First-principles data

cobalt disilicide in Fm-3m, K diffusing by the vacancy mechanism, replacing silicon, with a silicon-site vacancy as its partner by optB86b-vdW on r²SCAN geometries (remark: the same calculation in r2SCAN missed its lab check; an upper bound) => activation energy of diffusion at a fixed vacancy concentration -0.35 eV
dipalladium silicide in P-62m, Ca diffusing by the vacancy mechanism, replacing palladium, with a palladium-site vacancy as its partner by r²SCAN (remark: this method missed its lab check) => activation energy of diffusion at a fixed vacancy concentration 0.78 eV
vanadium(III) nitride in P-6m2, Ca diffusing by the vacancy mechanism, replacing vanadium, with a vanadium-site vacancy as its partner by r²SCAN (remark: this method missed its lab check; a structure wasn't relaxed in its final electronic state) => activation energy of diffusion at a fixed vacancy concentration 1.71 eV
iridium monosilicide in Pnma, K diffusing by the vacancy mechanism, Si-substitutional, in a pair with V_Si, axes chosen so that c > a > b by RPBE on r²SCAN geometries (remark: the same calculation in r2SCAN missed its lab check; the whole cell distorts, so it may depend on the cell's size; may not be converged with the cell's size; an upper bound) => activation energy of diffusion at a fixed vacancy concentration 0.15 eV
trimolybdenum silicide in Pm-3n, Ir diffusing by the vacancy mechanism, replacing molybdenum, with a molybdenum-site vacancy as its partner by r²SCAN (remark: this method missed its lab check; an upper bound) => activation energy of diffusion at a fixed vacancy concentration 2.17 eV
tungsten hemicarbide in P-31m, Be diffusing by the vacancy mechanism, replacing tungsten, with a tungsten-site vacancy as its partner by r²SCAN (remark: this method missed its lab check) => activation energy of diffusion at a fixed vacancy concentration 2.40 eV
Ni2Al3 in P-3m1, Pt migration by the vacancy mechanism, on Al's site, paired with a vacancy of Al by RPBE on r²SCAN geometries (remark: the same calculation in r2SCAN missed its lab check; an upper bound) => activation energy of diffusion at a fixed vacancy concentration 0.88 eV
zirconium(IV) carbide in Fm-3m, Co diffusing by the vacancy mechanism, replacing zirconium, with a zirconium-site vacancy as its partner by optB86b-vdW on r²SCAN geometries (remark: the same calculation in r2SCAN missed its lab check; a lower path may be missing) => activation energy of diffusion at a fixed vacancy concentration 1.93 eV
molybdenum monophosphide in P-6m2, Si diffusing by the vacancy mechanism, replacing phosphorus, with a phosphorus-site vacancy as its partner by PBEsol on r²SCAN geometries (remark: the same calculation in r2SCAN missed its lab check) => activation energy of diffusion at a fixed vacancy concentration 1.94 eV
rhodium aluminide in Pm-3m, Zn diffusing by the vacancy mechanism, replacing aluminum, with an aluminum-site vacancy as its partner by optB86b-vdW on r²SCAN geometries (remark: the same calculation in r2SCAN missed its lab check) => activation energy of diffusion at a fixed vacancy concentration 2.03 eV
PtAl2 in Fm-3m, Ti migration by the vacancy mechanism, on Al's site, paired with a vacancy of Al by RPBE on r²SCAN geometries (remark: the same calculation in r2SCAN missed its lab check) => activation energy of diffusion at a fixed vacancy concentration 0.95 eV
ruthenium monosilicide in Pm-3m, Rh diffusing by the vacancy mechanism, replacing ruthenium, with a ruthenium-site vacancy as its partner by r²SCAN (remark: this method missed its lab check; an upper bound; sensitive to the numerical settings) => activation energy of diffusion at a fixed vacancy concentration 4.04 eV
divanadium nitride in P-31m, Ta diffusing by the vacancy mechanism, replacing vanadium, with a vanadium-site vacancy as its partner by optB86b-vdW on r²SCAN geometries (remark: the same calculation in r2SCAN missed its lab check) => activation energy of diffusion at a fixed vacancy concentration 2.55 eV
AlN2Ti in I4_1/amd, Pd diffusing by the vacancy mechanism, alloy with ordered site occupancy, diffusing atom at a N lattice site, forming a pair with a missing N atom by RPBE on r²SCAN geometries (remark: the same calculation in r2SCAN missed its lab check) => activation energy of diffusion at a fixed vacancy concentration 2.36 eV
tantalum heminitride in P-31m, vanadium diffusing by the vacancy mechanism, replacing tantalum, with a tantalum-site vacancy as its partner by optB86b-vdW on r²SCAN geometries (remark: the same calculation in r2SCAN missed its lab check) => activation energy of diffusion at a fixed vacancy concentration 3.28 eV
NbSi2 in P6222, Ir migration by the vacancy mechanism, on Nb's site, paired with a vacancy of Nb by optB86b-vdW on r²SCAN geometries (remark: the same calculation in r2SCAN missed its lab check; an upper bound) => activation energy of diffusion at a fixed vacancy concentration 4.44 eV
Ti2AlN in P63/mmc, Na migration by the vacancy mechanism, on Al's site, paired with a vacancy of Al by PBEsol on r²SCAN geometries (remark: the same calculation in r2SCAN missed its lab check) => activation energy of diffusion at a fixed vacancy concentration 0.76 eV
titanium trialuminide in I4/mmm, Ru diffusing by the vacancy mechanism, begun from Ru on an Al site and an Al vacancy, lowest pair configuration with Ru relocated to an Ti site by RPBE on r²SCAN geometries (remark: the same calculation in r2SCAN missed its lab check; an upper bound) => activation energy of diffusion at a fixed vacancy concentration 0.74 eV
ruthenium monoaluminide in Pm-3m, Ga diffusing by the vacancy mechanism, replacing ruthenium, with a ruthenium-site vacancy as its partner by r²SCAN (remark: this method missed its lab check; an upper bound) => activation energy of diffusion at a fixed vacancy concentration 2.15 eV
gold dialuminide in Fm-3m, Sc diffusing by the vacancy mechanism, replacing aluminum, with an aluminum-site vacancy as its partner by r²SCAN (remark: this method missed its lab check) => activation energy of diffusion at a fixed vacancy concentration 0.95 eV
Ni3Si in Pm-3m, Cd migration by the vacancy mechanism, on Ni's site, paired with a vacancy of Ni by r²SCAN (remark: this method missed its lab check; an upper bound) => activation energy of diffusion at a fixed vacancy concentration 0.84 eV